With r2SCAN+SOC, we obtain for a (110)-oriented surface of YLa2Mg5 in I4/mmm, #139 (12.9-Å-thick slab) a density of states within about 0.2 eV of the Fermi energy of 0.945 states/eV per atom.
Calculations on AuCa2Sr in P4mm, #99 with DFT-LDA yield a density of states within about 0.2 eV of the Fermi energy of 0.866 states/eV per atom and a Fermi-surface average of vF of 3.633 10⁵ m/s.
With GGA-PBEsol, we obtain for Zn3NiY in P2_1/m, #11 a density of states within about 0.2 eV of the Fermi energy of 0.641 states/eV per atom, a modulus of rigidity (Hill average) of 28.36 GPa, an aggregate Young's modulus Y (VRH) of 77.11 GPa, a Hill-averaged Poisson ratio of 0.359, a longitudinal sound speed in the polycrystalline material of 4.301 km s⁻¹ and an isotropic aggregate VS of 2.015 km s⁻¹.
Calculations on a (100)-oriented surface of SnNi2Sb in Pbcm, #57 (7.9-Å-thick slab) with HSE yield a density of states within about 0.2 eV of the Fermi energy of 0.527 states/eV per atom.
With HSE, we obtain for the (001) surface of YNbSi in I4/mmm (15.5 Å film) a density of states within about 0.2 eV of the Fermi energy of 0.584 states/eV per atom.
With GGA-PBEsol, we obtain for a (11-20)-oriented surface of PtCaAs in P-6m2, #187 (6.3-Å-thick slab) a density of states within about 0.2 eV of the Fermi energy of 0.781 states/eV per atom.
With GGA-PBEsol, we obtain for ScCaSe2 in R-3m, #166 a density of states within about 0.2 eV of the Fermi energy of 0.459 states/eV per atom, a Fermi-surface average of vF of 4.913 10⁵ m/s, a modulus of rigidity (Hill average) of 44.60 GPa, an aggregate Young's modulus Y (VRH) of 110.2 GPa, a C11 of 125.1 GPa and a C12 of 33.74 GPa.
Calculations on the (10-10) surface of CoPt in P-3m1 (4.6 Å film) with HSE (remark: doubtful: the cells may differ in a second way, such as a distortion that only some of them made, so their differences needn't come from the stated change) yield a density of states within about 0.2 eV of the Fermi energy of 0.315 states/eV per atom, a near-EF spin polarization of -11.77 % and a largest local magnetic moment (spin contribution) of 2.243 Bohr magnetons.
Calculations on a (100)-oriented surface of Zn4Sr2Ba in Immm, #71 (4.4-Å-thick slab) with HSE yield a density of states within about 0.2 eV of the Fermi energy of 0.843 states/eV per atom.
With HSE, we obtain for a (010)-oriented surface of GaRhYCa in Amm2, #38 (4.0-Å-thick slab) a density of states within about 0.2 eV of the Fermi energy of 0.580 states/eV per atom.
Calculations on a (100)-oriented surface of SnAlS2 in I4/mcm, #140 (11.7-Å-thick slab) with HSE (remark: doubtful) yield a density of states within about 0.2 eV of the Fermi energy of 0.183 states/eV per atom.
Calculations on a (100)-oriented surface of Mg2BaSi2 in I4/mmm, #139 (11.5-Å-thick slab) with GGA-PBEsol (remark: doubtful) yield a density of states within about 0.2 eV of the Fermi energy of 0.403 states/eV per atom.
Calculations on a (100)-oriented surface of Ga2Ir2La in P4/nmm, #129 (4.3-Å-thick slab) with GGA-PBEsol yield a density of states within about 0.2 eV of the Fermi energy of 0.486 states/eV per atom.
Calculations on a (311)-oriented surface of AlPt3 in Pm-3m, #221 (5.8-Å-thick slab) with r²SCAN yield a density of states within about 0.2 eV of the Fermi energy of 0.618 states/eV per atom.
With r2SCAN+rVV10, we obtain for the (001) surface of Ti5C4O in Immm (7.6 Å film) a density of states within about 0.2 eV of the Fermi energy of 0.236 states/eV per atom.
With HISS, we obtain for ordered Hf0.5Ti0.5Ni in P2_1/m, #11 a density of states within about 0.2 eV of the Fermi energy of 0.410 states/eV per atom.